Simulation summary

r2SCAN predicts that dizirconium silicide (space group #140) has a r2SCAN-calculated adhesion work W_adh at the interface with GaN(10−10) of 2.78 J m-2, an interfacial excess energy per unit area in contact with GaN(10−10) at the r²SCAN level of 1.23 J m-2 and a W_ad/W_coh on GaN(10−10) (r2SCAN) of 0.65.
r2SCAN predicts that TiNbC2 (space group R-3m) has a r2SCAN-calculated adhesion work W_adh at the interface with GaN(10−10) of 0.94 J m-2.